Calculated properties

[PBEsol] AgKC2(110) surface [P4/mmm], 6.0 Å film: CBM depth below vacuum = 2.51 eV
[HSE06] RbGeF2Cl(010) surface [P21/m], 15.0 Å film: mean nearest-neighbour distance = 2.139 Å, distance between the top and bottom atomic planes of the slab = 15.11 Å, minimum interatomic distance = 1.808 Å
[BLYP] Au4MnHf(101) surface [P4/mmm], 9.6 Å film: work function φ = 4.10 eV
[r2SCAN+SOC] CuSr2(101) surface [I4/mcm], 10.3 Å film: near-Fermi-level density of states (DOS, window half-width ≈ 0.2 eV) = 0.826 states/eV per atom
[r2SCAN] La4GeTe3 [Cmmm], As on the Ge site, 1 in 4: near-Fermi-level density of states (DOS, window half-width ≈ 0.4 eV) = 0.471 states/eV per atom
[PBEsol] GaRh2Mn(110) surface [Fm-3m], 8.4 Å film: work function φ = 4.71 eV
[SevenNet-l3i5 (machine-learned potential)] Os2SrO6 [P-31m]: compression modulus = 82 GPa
[PBEsol] HgCd4S4Se(010) surface [Cm], 8.3 Å film: surface formation energy = 0.36 J/m2
[r2SCAN] Sc5Si2As [Fmmm]: cell parameter a = 10.04 Å, lattice constant b = 10.04 Å, cell length c = 12.40 Å
[MS-PBEl] Fe8Mn3Si5 [Pm-3m], Ge on the Si site (site 3 of 3), 20% Ge: near-Fermi-level density of states (DOS, window half-width ≈ 0.4 eV) = 0.522 states/eV per atom, spin polarization around the Fermi energy = 96.71 %, total spin moment per cell = 9.001 μB, largest single-site spin moment (m_max) = 2.841 μB
[r2SCAN] BC8 Si, neutral single vacancy, 32-atom cell: computed gap between the highest occupied and lowest unoccupied levels = 0.000 eV
[r2SCAN] Pt4NiGa [Cmmm], (010) surface, 11.1 Å film: near-Fermi-level density of states (DOS, window half-width ≈ 0.2 eV) = 0.668 states/eV per atom, spin polarization around the Fermi energy = -42.53 %, largest single-site spin moment (m_max) = 0.994 μB
[PBEsol] Ni3In [P63/mmc], Y substituting for In, 1 in 6 (remark: doubtful: the average over energy may be far from the value at the Fermi level itself, and can even change the other way): spin polarization around the Fermi energy = -16.25 %
[HISS] SnZrHfN [P-6m2]: near-Fermi-level density of states (DOS, window half-width ≈ 0.4 eV) = 0.360 states/eV per atom
[r2SCAN] La4Pt3Ag [Pmm2], Mg substituting for Ag, 1 in 4: cell parameter a = 4.018 Å, lattice constant b = 4.675 Å, cell length c = 11.20 Å, average bond length at the dopant site (9 nearest neighbors) = 3.165 Å, atomic volume change ΔΩ/Ω0 = 0.784 %
[PBEsol] Ga3AlP2As2 [Pm], neutral Ga vacancy (site 1 of 3), 32-atom cell, from the pure elements: formation energy = 4.18 eV